Simulation summary

The (100) surface of YWN3 (Ama2) (5.6 Å film) was studied in TM, where its electron affinity (EA) equals 2.53 eV.
Within PBEsol, the tantalum tungsten gallium boride Ta2W4GaB7 (C2, monoclinic) (remark: doubtful: it relaxed to a cell whose proportions differ from the given one's by over 8%) is found to have a cell volume per atom of 10.5 Å^3/atom.